Computed values

Compound; Space group; Case; Method; Remark; Result
adsorbed TiBr4 on Si–Ti-terminated C54-TiSi2(131) (lattice constants ordered a < b < c); -; -; optB88-vdW//rev-vdW-DF2; "the same calculation in rev-vdW-DF2 missed its lab check; some starts fell apart, so it may be short-lived"; "adsorption energy (negative if bound) -3.51 eV; formation energy (against Ti(s), HBr(g) and H2(g)) -8.67 eV"
β-Si3N4(0001) with 6.0 NH2 and 6.0 NH per nm²; -; "band of the bend of NH bonded to two Si (the highest in wavenumber of 4 such; one mode per cell) at the reacting site after the step N-H* + Si(nPr)Cl3 → N-Si(nPr)Cl2* + HCl, 1.5 nm² cell"; DFT-PBEsol; "such values missed their lab check in r2SCAN+rVV10; the product may have lower forms"; harmonic wavenumber 1257 cm-1
clean α-Al2O3(0001) surface; -; N atom (bonded to 3 C, and to Al of the surface) of intact adsorbed NMe3, adsorption density 0.73 nm⁻²; r²SCAN ΔSCF on r²SCAN+rVV10 geometries; not checked against measurements; "core-level N 1s binding-energy shift (relative to N bonded to 3 C in gaseous NMe3) 1.27 eV; initial-state part of the N 1s shift (relative to N bonded to 3 C in gaseous NMe3) 2.32 eV; final-state (screening) part of the N 1s shift (relative to N bonded to 3 C in gaseous NMe3) -1.05 eV"
zinc-blende Ge0.5Si0.5; -; P in an interstitial position, ordered cell, defect charge +1; DFT-HSE06; "from a small supercell, whose images affect the defect strongly; rough, as an atom is too loosely held to be harmonic"; "stretching force constant between P and Si (the 3 nearest Si) 4.1 eV/Å²; stretching force constant between P and Ge (the 3 nearest Ge) 4.1 eV/Å²"
cubic GaAs; No. 216; (100) equi-biaxial tensile straining with free Poisson relaxation perpendicular to the plane; DFT-r2SCAN; -; "strain normal to the plane (at 0.8% biaxial strain) -0.7 %; strain normal to the plane (at 2% biaxial strain) -1.7 %; strain normal to the plane (at 4% biaxial strain) -3.5 %; strain normal to the plane (at 6% biaxial strain) -5.3 %; strain normal to the plane (at 8% biaxial strain) -7.3 %; strain normal to the plane (at 10% biaxial strain) -9.3 %"
gas-phase oxidative-addition pathway from Mo(CO)5 + CH4 to MoH(CH3)(CO)5; -; -; CCSD(T)//ωB97X-D3(BJ); the same calculation in ωB97M-V missed its lab check on transition metals' reaction enthalpies; reaction enthalpy at 298 K 72.2 kJ/mol
Si-N bond breaking by H2O (HF-assisted, aqueous, Si3N4 cluster model SiF3-NHSiH3); -; 3 additional explicit water molecules, 1 M etchant, associative mechanism; ωB97M-V/SMD//B3LYP-D4; this method missed its lab check; "electronic energy of the reactant complex relative to the separated reactants -26.3 kJ/mol; electronic energy of the first intermediate relative to the separated reactants (adduct) -47.6 kJ/mol; electronic energy of the second transition state relative to the separated reactants (4 H transfers) -34.8 kJ/mol; electronic energy of the second intermediate relative to the separated reactants (adduct) -78.9 kJ/mol; electronic energy of the product complex relative to the separated reactants -108.7 kJ/mol"
single gas-phase pair of neutral Sc and Nb atoms; -; lowest-lying state found, central collision (b = 0), energy in the centre-of-mass frame; scalar-relativistic ωB97M-V; not checked against measurements; "distance of closest approach (at 1000 eV) 0.572 Å; distance of closest approach (at 3000 eV) 0.3924 Å"
gas-phase dissociative ionization e⁻ + GeMe3(NHMe) → GeMe2(NHMe)⁺ + CH3 + 2 e⁻; -; -; PBE0-D3(BJ)//ωB97X-D3(BJ); not checked against measurements; thermochemical threshold energy at 0 K 8.98 eV
interstitial Ga atom in amorphous hydrogenated silicon carbonitride, a-SiCN:H, containing 39 at.% H; -; midgap Fermi level; PBEsol on r²SCAN geometries; "not checked against measurements; the glass is a bond-switching model"; most stable charge state 1 e
CH3CH* → CH3C* + H* on the Mo/Si-terminated (110) surface of tetragonal MoSi2; -; -; optB88-vdW//rev-vdW-DF2; not checked against measurements; reaction energy (each species adsorbed separately) -0.49 eV
Al3Lu; Pm-3m; interstitial Lu, having pushed one Al off its site; r²SCAN + defect scattering theory; "not checked against measurements; less reliable, as a host atom has left its site; another form may be the real one"; residual resistivity in the dilute limit 28.8 μΩ cm per at.%
methyl-functionalized amorphous SiO2 (model of SiOCH) with 2.8 Si-CH3/nm² and 1.4 OH/nm²; -; "reaction O-H* + Ru(dmpd)2 → O-Ru(dmpd)* + Hdmpd (Ru(dmpd)2 = bis(2,4-dimethylpentadienyl)ruthenium) at a full inhibitor layer of bis(dimethylamino)dimethylsilane (bound by SiMe2(NMe2)2 + H* → SiC4H12N* + C2H7N; 0.7 per nm²), lateral cell area: 1.45 nm²"; optB88-vdW//r²SCAN+rVV10; "not checked against measurements; a higher saddle may lie on the way; from a constrained structure, not a true saddle; one patch of a glass that a learned potential made; the slab may have a lower form; the true top may be higher"; "transition-state energy (relative to the separated reactants) 1.90 eV; activation barrier (from the adsorbed state) 2.88 eV; shift of the transition-state energy by the inhibitor (inhibited less uninhibited surface, each at its best site) 1.73 eV"
GaN; -; Si in an interstitial position, q = +4; DFT-PBEsol; -; "distance from Si to Ga (the nearest Ga) 2.48 Å; stretching force constant between Si and Ga (the nearest Ga) 7.8 eV/Å²; distance from Si to Ga (the 2nd nearest Ga) 2.56 Å; stretching force constant between Si and Ga (the 2nd nearest Ga) 6.8 eV/Å²"
Ir(CH2CHCH2)3 adsorbed on Si-terminated IrSi(011) (axes b < a < c); -; -; RPBE//rev-vdW-DF2; the same calculation in rev-vdW-DF2 missed its lab check; "adsorption energy (negative if bound) -0.66 eV; formation energy (against Ir(s), CH4(g) and H2(g)) 11.09 eV"
Al3Ti; I4/mmm; jump of one host Al atom into a neighboring Al vacancy, 2.71 Å jump with fractional vector -0.5, -0.5, 0, from the 4d Al site to an equivalent one, D022 structure; r²SCAN + a wind-force scattering model; "this method missed its lab check; the scattering model may not suit this case; its sign is often wrong in transition metals"; electron-wind coefficient K, the wind's effective charge times the resistivity (negative if pushed along the electron flow) (current along the jump) -122 μΩ cm
the aqueous cleavage of the Si-O bond of Si(OH)2F-OSiH3 (a cluster model of SiO2) by NH3; -; 3 further explicit waters, etchant at 1 mol/L, associative path; ωB97M-V/SMD//B3LYP-D4; this method missed its lab check; "electronic energy of the reactant complex relative to the separated reactants -59.8 kJ/mol; electronic energy of the first transition state relative to the separated reactants (Si-N forms) -29.3 kJ/mol; electronic energy of the first intermediate relative to the separated reactants (adduct) -64.3 kJ/mol; electronic energy of the second transition state relative to the separated reactants (Si-O forms) -16.8 kJ/mol; electronic energy of the second intermediate relative to the separated reactants (adduct) -28.1 kJ/mol; electronic energy of the third transition state relative to the separated reactants (3 H transfers) 14.0 kJ/mol"
ZrNi4P2; P42/mnm; r2SCAN structure; LAK + Boltzmann transport with a constant mean free path; the same calculation in r2SCAN missed its lab check; "ordinary weak-field Hall coefficient at 295 K (negative if electron-like) (field along a) 0.816 ×10⁻¹⁰ m³/C; ordinary weak-field Hall coefficient at 295 K (negative if electron-like) (field along c) 0.318 ×10⁻¹⁰ m³/C; ordinary weak-field Hall coefficient at 295 K (negative if electron-like) (averaged over directions) 0.650 ×10⁻¹⁰ m³/C"
CHCHCHCHC(ads) on Ru(0001); -; -; rev-vdW-DF2; -; "net Bader charge on the adsorbate -0.90 e; work function change on adsorption (one adsorbate per 1.02 nm²) -0.72 eV; highest harmonic wavenumber of the adsorbate 3064 cm-1"
interstitial hydrogen in amorphous InGaZnO4; -; N = 168 atoms, sample 8, E_F − E_CBM = 0, with respect to ½H2; DFT-r2SCAN; "a learned potential made the glass; not checked against measurements"; "formation energy at the most stable site (charge +1) -1.24 eV; formation energy at the most stable site (charge -1, counting only the hydride at -1) 0.89 eV"
an adlayer of atomic F on Ru/Si-terminated CsCl-type RuSi(110); -; 0.97 nm² cell; r²SCAN+rVV10//rev-vdW-DF2; "not checked against measurements; the surface itself rearranges; at best metastable in rev-vdW-DF2; lies above a mixture of thinner and denser layers in rev-vdW-DF2; may be too high, as it was run without spin; may be far too high, as forms that rebuild the surface were set aside"; mean formation energy per adsorbate (14.4 per nm², against F2(g)) -3.39 eV
Si3Ge (space group P-4m2) with substitutional P occupying 1.56% of the Ge sublattice (1.9×10²⁰ atoms/cm³); -; ordered alloy phase, periodic dopants in the neutral charge state, undoped r2SCAN lattice vectors, spin-orbit effects omitted; TASK on r²SCAN geometries; not checked against measurements; "shift of the valence band edge on doping (aligned at the host's cores) -0.013 eV; spectral weight kept by the valence band edge 98 %; share of the valence band edge on P 0.2 %; shift of the conduction band edge on doping (aligned at the host's cores) -0.042 eV; spectral weight kept by the conduction band edge 99 %; share of the conduction band edge on P 1.6 %"
4H-SiC; -; Te-for-C substitution, 4H polytype, quasicubic carbon site, +2 charge state, defect density 1 × 10²⁰ cm⁻³, without phonon-electron scattering, orientational average; HSE06 (partly with r²SCAN force constants) + T-matrix and Boltzmann transport; "the same calculation in r2SCAN missed its lab check on dopants that give free carriers; the defect's scattering is probably a little low; from a small supercell, whose images affect the defect strongly"; "reduction of the lattice thermal conductivity at 300 K 69 %; added thermal resistivity at 300 K 4.8 m K/kW"
single gas-phase pair of neutral Nb and Cd atoms; -; lowest of the calculated electronic states; scalar-relativistic r²SCAN; -; "energy of the next electron configuration found above the lowest (0.3 Å apart) 0.01 eV; energy of the next electron configuration found above the lowest (0.35 Å apart) 0.25 eV; energy of the next electron configuration found above the lowest (0.4 Å apart) 0.10 eV; energy of the next electron configuration found above the lowest (0.45 Å apart) 0.05 eV; energy of the next electron configuration found above the lowest (0.6 Å apart) 0.48 eV; energy of the next electron configuration found above the lowest (0.7 Å apart) 0.04 eV"